{"compound": "CuNaPaSe₃", "space_group": "Cmcm", "method": "r²SCAN", "absolute value of the spin moment μS at the Pa site (SOC included) [μ_B]": 0.89}
{"compound": "BaCoPuS₃", "space_group": "Cmcm", "method": "r²SCAN", "absolute value of the spin moment μS at the Co site (SOC included) [μ_B]": 1.85, "absolute value of the spin moment μS at the Pu site (SOC included) [μ_B]": 4.52, "total spin moment (SOC included) [μB per formula unit]": 2.86}
{"compound": "FeHfMnTa", "space_group": "P4mm", "method": "r²SCAN", "absolute value of the spin moment μS at the Fe site (SOC included) [μ_B]": 1.02}
{"compound": "AgF₆Fr₂Rb", "space_group": "Fm3̄m", "method": "r²SCAN", "absolute value of the spin moment μS at the Ag site (SOC included) [μ_B]": 0.95, "absolute value of the spin moment μS at the F site (SOC included) [μ_B]": 0.16}